Computed values

According to DD-PBE0 on HSE06 geometries, a Pt dopant on a Ga site (Pt<sub>Ga</sub>) in gallium nitride (charge -1, spin 1, about C3v symmetry, nucleus: Ga with 4 N at 1.90 to 1.96 Å, 3.42 Å from the atom with the most spin, mean of 3 alike) has a ⁶⁹Ga quadrupolar coupling constant C<sub>Q</sub> of -12.4 MHz and a local spin population from Voronoi analysis of 0.002 electrons.